First-principles data

LaYCu2S4 (space group P-3m1), +1.5% biaxial strain parallel to (11-20) | M11 | computed minimum direct energy gap 8.127 eV
La6MnZnN2 (space group I4/mmm) | PBEsol+SOC (remark: doubtful: the cell and its end members may not have kept one structure) | energy relative to the composition-weighted average of La3ZnN and La3MnN in their P4/mmm forms 5.795 meV atom⁻¹
Ba3SSe2 (space group C2/c) | PBEsol | ε(0) 14.4
Fe2PtPd (space group P4/mmm), +2.4% biaxial strain parallel to (001) | SevenNet-l3i5 (machine-learned potential) | energy difference ΔE with respect to the unstrained lattice 8.469 meV atom⁻¹ | average of the two in-plane principal stresses (tension taken as positive) 3.697 GPa